Calculated properties

TASK gives In_Al near the a-Al2O3/a-In3GaZn2O8 interface (within a-Al2O3, 0.3 Å beyond interface 1, first shell of 4 O) (remark: one site in one model; one charge is only metastable; the glass itself may hold the carrier; a charge may be bound only by the small cell; the same calculation in HSE06 missed its lab check) a (+1/0) charge transition level above the VBM of amorphous In3GaZn2O8 of -0.25 eV.
TASK predicts that O vacancy with added N near the amorphous HfO2/amorphous In3GaZn2O8 interface (a-HfO2 side of interface 2, d = 0.0 Å) (remark: one site in one model; the glass itself may hold the carrier; includes a wider rearrangement of the stack; the same calculation in HSE06 missed its lab check) has a (+4/+2) charge transition level above the VBM of amorphous In3GaZn2O8 of 0.30 eV.